## Fe$_{17}$ZnMg$_{6}$O$_{31}$N in P1
r2SCAN results
ΔH$_{f}$: -1.92 eV atom⁻¹

## NaNbO3 in I-42d
r2SCAN results
ΔH$_{f}$: -2.63 eV atom⁻¹
measured: NaNbO3 (orthorhombic, Pbcm): formation enthalpy = -1287 kJ/mol (298 K)

## BaTiP2 in I-42d
r2SCAN results
ΔH$_{f}$: -1.04 eV atom⁻¹

## AlTi$_{3}$P$_{4}$ in P6$_{3}$/mmc
r2SCAN+rVV10 results
ΔH$_{f}$: -1.02 eV atom⁻¹